DFT results

compound  space group  system  method  result
Sr2AuGa4Ge3  P-4m2  -  vdW-DF2  average DOS within approximately ±0.4 eV of the Fermi level 0.315 states/eV per atom
YInSnBr6  P312  V_Br^{0}, calculated in a cell of 27 atoms  r2SCAN+rVV10  total spin moment per cell 1 μB; largest atomic spin magnetic moment 0.331 μB